Computed values

formula, space group, case, method, remark, result
BaNi2AsSb, I4mm, "under uniaxial strain of +4.5% in the [001] direction, other dimensions fixed", MACE-MPA-0 (machine-learned potential), -, strain energy Es 8.960 meV per atom; σ_uniaxial (tensile > 0) 2.627 GPa
NbTi3O8, C2/m, "biaxial ε∥ = +1.2%, (100) plane", GFN1-xTB (tight binding), -, strain energy Es 2.084 meV per atom; ⟨σ∥⟩ (tension positive) 2.739 GPa
PbSnO2, P4mm, +1% [001] uniaxial strain, PBE+D3(BJ), -, strain energy Es 0.040 meV per atom; σ_uniaxial (tensile > 0) 0.283 GPa
MgZn4O5, I-4m2, -0.75% [001] uniaxial strain, SevenNet-0 (machine-learned potential), -, strain energy Es 0.105 meV per atom; σ_uniaxial (tensile > 0) -0.357 GPa
SnSi4C5, R3m, "biaxial ε∥ = -1.5%, (0001) plane", PET-OMAD-S+D3(BJ) (machine-learned potential), -, strain energy Es 8.144 meV per atom; ⟨σ∥⟩ (tension positive) -8.004 GPa
ZrNbCN, P4mm, -1.5% biaxial strain in the (001) plane, PET-OMAD-S (machine-learned potential), -, strain energy Es 10.33 meV per atom; ⟨σ∥⟩ (tension positive) -9.993 GPa
MgCdZnO3, P21, "biaxial ε∥ = -1.5%, (001) plane", MACE-MPA-0+D3(BJ) (machine-learned potential), -, strain energy Es 2.799 meV per atom; ⟨σ∥⟩ (tension positive) -2.325 GPa
Y2InGaO6, P-6m2, "under uniaxial strain of +2% in the [11-20] direction, other dimensions fixed", MACE-MPA-0 (machine-learned potential), -, strain energy Es 3.678 meV per atom; σ_uniaxial (tensile > 0) 4.210 GPa
rock salt InAs, Fm-3m, "biaxial ε∥ = -0.8%, (111) plane", GFN1-xTB (tight binding), -, strain energy Es -0.252 meV per atom; ⟨σ∥⟩ (tension positive) 0.194 GPa
Li2TaNbO6, R3, "biaxial ε∥ = +2%, (0001) plane", GGA-PBE, -, strain energy Es 5.091 meV per atom; ⟨σ∥⟩ (tension positive) 3.969 GPa
Au4AgIn2Sn, Pmm2, -0.75% uniaxial strain along [100], PET-OMAD-S (machine-learned potential), -, strain energy Es 0.087 meV per atom; σ_uniaxial (tensile > 0) -0.179 GPa
Ge2BiSbS5, Cm, -0.5% uniaxial strain along [001], r²SCAN, -, strain energy Es 0.136 meV per atom; σ_uniaxial (tensile > 0) -0.279 GPa
Y3Sc2AlN6, P3m1, "-3% equibiaxial strain in (0001), other strain components zero", MACE-MPA-0 (machine-learned potential), -, strain energy Es 34.29 meV per atom; ⟨σ∥⟩ (tension positive) -15.28 GPa
GeSb2Te4, R-3m, "biaxial ε∥ = +1%, (10-10) plane", GGA-PBE, -, strain energy Es 1.190 meV per atom; ⟨σ∥⟩ (tension positive) 0.671 GPa
K2NiF4-type La2CoO4, -, "biaxial ε∥ = -1%, (110) plane", MACE-MPA-0 (machine-learned potential), -, strain energy Es 1.873 meV per atom; ⟨σ∥⟩ (tension positive) -2.213 GPa
Sc2NbVAl4Sb4, C222, +1.6% biaxial strain in the (010) plane, MACE-MPA-0 (machine-learned potential), -, strain energy Es 4.999 meV per atom; ⟨σ∥⟩ (tension positive) 2.426 GPa
Nb8AsP7, C2, +1.5% [100] uniaxial strain, GGA-PBE, -, strain energy Es 3.936 meV per atom; σ_uniaxial (tensile > 0) 5.236 GPa
La4ZrSi2O12, R-3, "-2.4% equibiaxial strain in (0001), other strain components zero", GGA-PBEsol, -, strain energy Es 19.80 meV per atom; ⟨σ∥⟩ (tension positive) -11.45 GPa
Nb4AlC3, P63/mmc, +0.75% [1-100] uniaxial strain, PET-OMat-S (machine-learned potential), -, strain energy Es 0.751 meV per atom; σ_uniaxial (tensile > 0) 2.430 GPa
MgZnSSe, P3m1, +1.6% [0001] uniaxial strain, GGA-PBEsol, -, strain energy Es 1.461 meV per atom; σ_uniaxial (tensile > 0) 1.360 GPa
AlGa3P4, P-43m, +1.2% biaxial strain in the (001) plane, GFN1-xTB (tight binding), -, strain energy Es 2.025 meV per atom; ⟨σ∥⟩ (tension positive) 1.210 GPa
CuBiSeCl2, Cmcm, "+2.4% equibiaxial strain in (001), other strain components zero", rev-vdW-DF2, -, strain energy Es 4.481 meV per atom
ScGe2SbTe5, P3m1, +2.4% [11-20] uniaxial strain, rev-vdW-DF2, -, strain energy Es 3.045 meV per atom; σ_uniaxial (tensile > 0) 1.410 GPa
GeSi2, P3m1, "biaxial ε∥ = -0.8%, (11-20) plane", GFN1-xTB (tight binding), -, strain energy Es 1.460 meV per atom; ⟨σ∥⟩ (tension positive) -1.285 GPa
Sn2Si2CGe3, Amm2, +1% [010] uniaxial strain, SevenNet-l3i5 (machine-learned potential), doubtful: it relaxed to a cell whose proportions differ from the given one's by over 8%, strain energy Es 0.282 meV per atom; σ_uniaxial (tensile > 0) 0.404 GPa
CuGaBr4, C2/m, +0.5% [010] uniaxial strain, SevenNet-l3i5+D3(BJ) (machine-learned potential), -, strain energy Es 0.059 meV per atom; σ_uniaxial (tensile > 0) 0.143 GPa
InGaPAs, P-4m2, "biaxial ε∥ = +1.5%, (001) plane", GFN1-xTB (tight binding), -, strain energy Es 2.628 meV per atom; ⟨σ∥⟩ (tension positive) 1.130 GPa
Al2PAs, P3m1, "under uniaxial strain of -2.4% in the [0001] direction, other dimensions fixed", GFN1-xTB (tight binding), -, strain energy Es 5.481 meV per atom; σ_uniaxial (tensile > 0) -3.470 GPa
zinc blende CdS, F-43m, "biaxial ε∥ = -1%, (110) plane", GGA-PBEsol, -, strain energy Es 1.635 meV per atom; ⟨σ∥⟩ (tension positive) -0.888 GPa
SiGe, P-6m2, -1.6% [11-20] uniaxial strain, GGA-PBE, -, strain energy Es 2.553 meV per atom; σ_uniaxial (tensile > 0) -2.193 GPa
Cr2Tl, I4/mmm, -1.5% biaxial strain in the (001) plane, PET-MAD-S 1.6 (machine-learned potential), -, strain energy Es 3.986 meV per atom; ⟨σ∥⟩ (tension positive) -2.462 GPa
BaLaGaO4, I4mm, +1.5% [001] uniaxial strain, GGA-PBE, -, strain energy Es 0.102 meV per atom